Calculated properties

PBE run on La3Mg (Pm-3m), (111) surface, 8.7 Å film finished: workfunction = 3.04 eV